We ran r²SCAN on Ag at the symmetric Σ9 (114)[1-10] tilt GB in Rh (fcc) (number of solute atoms per unit GB area = 0.82 nm⁻²) (remark: this method missed its lab check) and found that its energy change on moving the solute from its most stable bulk Rh site to the most stable segregation site (negative if bound) is -0.80 eV.